DFT results

| Crystal | Symmetry | Functional | max abs(m) in Ti atomic spheres [μ_B] |
|---|---|---|---|
| triclinic lithium titanium oxide (Li7Ti5O12) | P1 | HSE06 | 0.65 |